γ-MoC (P-6m2), (11-20) surface, 8.7 Å film; DFT-PBEsol; mean distance to the nearest neighbour 2.113 Å; distance between the film's outermost nuclei 7.052 Å; shortest distance between two atoms 2.019 Å
ZrO2 (P42/nmc), (100) surface, 3.6 Å film; DFT-PBEsol; ionization potential 6.16 eV
In5GaSe6, 2D sheet; revPBE (remark: doubtful); ionization potential 5.87 eV
CoAg (P-6m2), (11-20) surface, 9.3 Å film; DFT-PBEsol; density of states within about 0.2 eV of the Fermi level 1.158 states/eV per atom; spin polarisation near the Fermi level -75.74 %; largest spin moment on one atom 1.814 μB